First-principles data

compound & space group & theory & largest altermagnetic splitting [eV] & mean altermagnetic splitting [eV] & lead of the best altermagnetic order over the best other [meV per magnetic atom] \\
\hline
KTiF4 & P21/m & r²SCAN+U & 0.00 & 0.001 & 0.0 \\
FeScO4H2 & Cc & r²SCAN+U & 0.30 & 0.051 & 7.8 \\
CuMnTeI & I212121 & r²SCAN & 0.35 & 0.067 & 8.7 \\
MnMgS2 & P222_1 & r²SCAN & 0.42 & 0.094 & 8.9 \\
Fe2MnLi3F12 & I4_1md & r²SCAN+U & 0.48 & 0.188 & 5.5 \\
CuMnCl4 & P21/c & r²SCAN+rVV10 & 0.29 & 0.064 & 3.8 \\
Mn2CdOSe2 & I-4m2 & r²SCAN+rVV10 & 0.75 & 0.283 & 2.3 \\
CuFeTeSe & I212121 & r²SCAN & 0.40 & 0.071 & 42.8 \\